Ta5Mn4Ni (No. 123), +3% isotropic strain within the (001) plane | MACE-MPA-0 (machine-learned potential) | V/N: 14.8 A^3/atom